Simulation summary

formula; space group; case; method; remark; work function [eV]
Ta3NbC; C2/m; (110) surface, 6.3 Å film; HSE12s; -; 3.50
ordered W₀.₅Mo₀.₅S₁.₅Se₀.₅; -; substitutional As impurity at the S site (site 2 of 3) in a sheet, 16.7% As doping; HSE06; doubtful; 5.83